Computed values

Na2SnF6 (sodium tin fluoride) in P-31m, #162 / PET-MAD-S 1.6 (machine-learned potential) / bulk modulus 49 GPa
MgBa2SeO6 in Fm-3m, #225 / PET-OMat-S (machine-learned potential) / bulk modulus 121 GPa
InPOTeSe2 in P1, #1 / HSE06 / bulk modulus 16 GPa
Sn3NO4F3 in R3 / SevenNet-0 (machine-learned potential) / bulk modulus 13 GPa
Na3In2GaO6 (sodium indium gallium oxide) in C2/m, #12 / PBEsol / bulk modulus 102 GPa
InZnRhO4 (indium zinc rhodium oxide) in Imma, #74 / MACE-MPA-0 (machine-learned potential) / bulk modulus 147 GPa
Sc3GeSe2 in Immm / LDA / bulk modulus 93 GPa
CaMg5As4 (calcium magnesium arsenide) in P-3m1, #164 / MACE-MPA-0 (machine-learned potential) / bulk modulus 52 GPa
Ti-Nb-Mo-Pt compound TiNbMoPt in F-43m, #216 / SevenNet-l3i5 (machine-learned potential) / bulk modulus 218 GPa
ordered In0.2Ga0.2Al0.6N in R3m, #160 / PBEsol / bulk modulus 181 GPa
HfZrTiS6 (hafnium zirconium titanium sulfide) in P312, #149 / rVV10 / bulk modulus 41 GPa
Zr-Ir-Pd compound ZrIr2Pd in P4/mmm, #123 / PET-OMat-S (machine-learned potential) / bulk modulus 222 GPa